Computed values

| formula | symmetry | theory | remark | density of states within about 0.2 eV of the Fermi level [states/eV per atom] | spin polarisation near the Fermi level [%] | largest spin moment on one atom [μB] |
|---|---|---|---|---|---|---|
| Al1 Cr1 | Pm-3m | HSE06 | not the ground state | 0.291 | 0.97 | 3.145 |